Crystal, Case, Method, Remark, Initial-state ΔBE(In 1s) vs. the In mean in the defect-free film [eV], "Initial-state contribution to the In 1s binding energy shift, referenced to the same atom with no defect present [eV]"
low-density amorphous InGaZnO4 (5.24 g/cm³), "In atom (bonded to 5 O; 3.88 Å from the defect) at an O vacancy holding two H (charge 0; as two H on metals; the missing O was bonded to 2 Ga and 1 Zn; nearest metals Ga at 1.9 Å, Zn at 2.1 Å, Ga at 2.2 Å, In at 3.4 Å and Ga at 3.7 Å)", r²SCAN, not checked against measurements; a learned potential made the glass; with the core hole its sign may differ, -0.46, 0.05